Computed values

With PBEsol+DMFT, we obtain for the (1 0 1) face of ScTi2Co3 intermetallic (P4/mmm) (11.3 Å slab) a highest long-lived on-site d-electron moment in the paramagnetic (PM) phase of 0.563 Bohr magnetons, an instantaneous d-shell moment (maximum over sites) of 1.663 Bohr magnetons and a quasiparticle mass enhancement factor m*/m_b of 1.619.